Within r2SCAN, ScIr7 in Fm-3m is found to have a rigidity modulus of 201 GPa, an E of 499 GPa, a Poisson's ratio ν of 0.24, a theoretical density of 19.9 g/cc, an inverse volume compressibility of 323 GPa and a universal anisotropy index (5G_V/GR + KV/KR − 6) of 0.26.
Within r2SCAN+U, Na2Mn3O7 in P-1 is found to have an elastic stiffness C11 of 110 GPa, an elastic stiffness C12 of 90.6 GPa, an elastic stiffness C13 of 37.3 GPa, an elastic stiffness C22 of 173 GPa, an elastic stiffness C23 of 61.3 GPa and an elastic stiffness C33 of 249 GPa.
Sr2LaRuO6 in C2/m was studied in r2SCAN, where its conduction-band density-of-states effective mass equals 2.3 m0, its conduction band effective density of states Nc at 300 K equals 8.6e+19 per cm³, its separation between the lowest conduction band and the next one of the same spin equals 0.29 eV, its effective mass of holes equals 4.5 m0, its hole DOS mass mdh equals 7.7 m0 and its valence band effective density of states Nv at 300 K equals 5.4e+20 per cm³.
Within r2SCAN+rVV10 shifted to the HSE06 gap, NaBBr3 in P21/c is found to have a refractive index nb at 589 nm of 1.87, a n (λ = 589 nm, E at 51° to a) of 1.87 and a principal index of refraction at λ = 589 nm with vibration direction 18° from c of 1.93.
SrPdO(AsO4) in C2/c was studied in r2SCAN, where its logarithmic volume derivative of the magnetic moment equals 0.11 and its inverse volume compressibility equals 59.1 GPa.
Within r2SCAN+U+rVV10, Cs2MoCl6 in Fm-3m is found to have a calculated E_gap of 1.20 eV.
Within r2SCAN+U, SrLaMnRuO6 in Pc is found to have an E_above_hull of 0.0 meV atom⁻¹ and a theoretical density of 6.30 g/cc.
Li3NiFe3O8 in R-3m was studied in HSE06, where its calculated smallest direct gap equals 2.35 eV.